Computed values

BaBi2O6 in P-31m, at T = 300 K
functional: DFT-r2SCAN
lattice thermal conductivity within one 100 nm grain (a): 3.6 W/(m K)
lattice thermal conductivity within one 100 nm grain (b): 3.6 W/(m K)
lattice thermal conductivity within one 100 nm grain (c): 1.9 W/(m K)

suolunite (Ca2Si2O5(OH)2·H2O)
functional: DFT-r2SCAN
energy above hull: 0.0 meV/atom
cohesive energy: 5.29 eV/atom
density: 2.72 g/cm³
experiment: density 2.683 g/cm³ (suolunite)

CsBiSiS4 in P21/c
functional: r2SCAN+rVV10
percent change of axes for 1 percent of volume (a): 0.20
percent change of axes for 1 percent of volume (b): 0.43
percent change of axes for 1 percent of volume (c): 0.27

Sr3Ga3Ge2TaO14 in P321, at T = 600 K
functional: DFT-r2SCAN
frequency below which heat is carried (50%): 51 cm-1
frequency below which heat is carried (90%): 321 cm-1